At the r²SCAN level, Ti4C3Sb in C2/m, no. 12 shows a density of states within about 0.4 eV of the Fermi level of 0.549 states/eV per atom.
At the PBEsol level, Ge_Al in LaYGaAl in F-43m, no. 216 (1/16 substitution) shows a density of states within about 0.4 eV of the Fermi level of 0.496 states/eV per atom.
At the WC level, As_Se (next to 3 Cr and 1 Ni) in InCr4NiSe8 in I-4m2, no. 119 (1/16 substitution) (remark: doubtful) shows a density of states within about 0.4 eV of the Fermi level of 0.391 states/eV per atom, a spin polarisation near the Fermi level of 61.83 %, a net spin moment of the cell of 21 μB and a largest spin moment on one atom of 2.921 μB.
According to BEEF-vdW, Pb substituting for Sn in Cu10Sn3 in P63/m (1 in 6) has a density of states within about 0.4 eV of the Fermi level of 0.232 states/eV per atom.